Simulation summary

Q: What does r²SCAN+rVV10 give for Ca2C3 (C2/m)?
A: The volumetric mass density is 2.68 g/cc, the formation energy with respect to competing phases is -166 meV/atom and the crystal binding energy relative to isolated atoms is 5.81 eV per atom.

Q: What does DFT (PBE) give for AgS4 (C2/c)?
A: The formation energy per atom is 0.03 eV per atom.

Task: estimate the DD-r²SCANH with spin-orbit coupling result for TeOF2 (Pnma).
Answer: calculated band-gap energy 6.15 eV

Q: What does r2SCAN meta-GGA give for GeF2 (Cmc21)?
A: The electronic dielectric permittivity εel (r2SCAN meta-GGA) is 2.34.